Computed values

| Crystal | System | Theory | Remark | Electron affinity (EA) [eV] |
|---|---|---|---|---|
| GaSBr | sheet | PBE0@PBE | - | 4.21 |
| SnHfSeS3 | free-standing 2D crystal, uniaxially strained in-plane by +1.6%, normal to a shortest lattice vector | HSE06 | - | 6.11 |
| Cd2SSe | sheet | HSE06 | doubtful | 4.16 |
| BiInSe3 | sheet, -0.8% biaxial strain in its plane | PBE | doubtful | 4.96 |
| GaSe | free-standing 2D crystal | PBEsol | - | 3.78 |
| Mo2S3Se | free-standing 2D crystal, isotropic in-plane strain of +0.5% | vdW-DF-cx | doubtful | 4.41 |
| Mg2SiSe6S | free-standing 2D crystal | r2SCAN | doubtful | 4.75 |
| Sn2SbPCl2 | free-standing 2D crystal, in the unit cell of Sn2AsPCl2 | r2SCAN | doubtful | 3.85 |
| PtS2 | free-standing 2D crystal | PBE | - | 4.56 |
| MoTe2 | sheet | WC | - | 3.73 |
| InSe | free-standing 2D crystal, isotropic in-plane strain of -0.5% | HSE06 | - | 4.16 |
| W2Se3Te | sheet, +0.75% uniaxial strain in its plane, at right angles to a shortest lattice vector | PBEsol | doubtful | 3.88 |